DFT results

Crystal	Space group	Case	Functional	Remark	Result
Nb2Mn3Ge	P63/mmc	-	PBEsol	-	DOS within ~0.4 eV of EF 1.071 states/eV per atom; spin polarization ratio near the Fermi energy 46.29 %; shear modulus (VRH average) 97.36 GPa; polycrystalline Young's modulus (Hill) 256.0 GPa; single-crystal elastic constant C11 357.9 GPa; single-crystal elastic constant C12 178.7 GPa
CsK3Ta3BiO12	R-3m	-	MACE-MPA-0 (machine-learned potential)	-	volume 14.0 Å3/atom
trigonal Nb₃SBr₇	P3m1, no. 156	freestanding sheet, 3-layer	HSE06+D3(BJ)	doubtful: the run may have ended in a false, metastable or unconverged electronic or spin state	E_vac − E_CBM 6.34 eV
orthorhombic ScSCl	Pmmn, no. 59	freestanding sheet, 1L nanosheet	rev-vdW-DF2	-	harmonic average of the effective mass of holes over crystal directions 0.440 mₑ
SnGeSb4Te8	Pm	-	r2SCAN+D3(BJ)	-	cell length a 7.417 Å; b-axis lattice constant 4.284 Å; lattice constant c 14.32 Å
Ga2Sn2Bi	P4/mbm	(100) surface, 8.5 Å film	LDA	-	work function φ 4.45 eV
Sc6Ru5Ag	Immm	(001) surface, 20.2 Å film	vdW-DF2	doubtful: it includes the strain energy of another functional's geometry	specific surface energy 1.64 J m-2
rhombohedral magnesium hexafluorostannate	R3̄, no. 148	-	r2SCAN+SOC	doubtful: it includes the strain energy of another functional's geometry	formation enthalpy -3.16 eV/atom
monoclinic Y₂Ni₂Cu₃	C2/m, no. 12	neutral copper-on-nickel antisite defect (CuNi), 28 atoms/cell	r2SCAN	-	DOS within ~0.4 eV of EF 0.561 states/eV per atom
Zr₂PtGe	-	(010) thin film, ≈8-Å-thick layer, indices in the ordered crystal's lattice basis	LDA	-	calculated Eg 0.00 eV
MgCd2ZnTe4	R3m	-	r2SCAN	-	cell length a 4.538 Å; lattice constant c 44.64 Å
SrCuZnGe₂	-	(100) thin film, thickness t ≈ 9 Å (ordered-cell indices), Ag substitution at the outermost Zn sites	HSE06	-	work function φ 3.80 eV